DFT results

* Be2Si9S20 (I-42m): HSE06 theoretical band gap 3.2 eV
* Pd2Au3 (C2/c): r2SCAN theoretical band gap 0.0 eV
* BaMg3GeN4 (Cm): HSE06 theoretical band gap 2.7 eV
* CsPrS2 (R-3m): DD-RSH-CAM (remark: 4f levels left out) theoretical band gap 3.7 eV
* Hg2CdZnSeS3 (P1): r2SCAN+rVV10 theoretical band gap 0.6 eV
* HgHf2Zr3Ta2O16 (P1): HSE06 theoretical band gap 4.2 eV
* Zn2SiS2 (R3m): G0W0 with spin-orbit coupling theoretical band gap 2.3 eV
* AgGaP2Se6 (P-31c): HSE06+D3 theoretical band gap 1.4 eV; vs experiment: AgGaP2Se6 (α, orthorhombic, Pbca): band gap 2.6 eV
* MgGa2SiN4 (Pmn2_1): HSE06 theoretical band gap 4.5 eV
* MgBeSiS4 (I-4): HSE06 theoretical band gap 4.2 eV
* ordered ZnSe0.5S0.5 (R3m): G0W0 with spin-orbit coupling theoretical band gap 2.9 eV
* Lu2PtO2 (P-3m1): HSE06 theoretical band gap 0.5 eV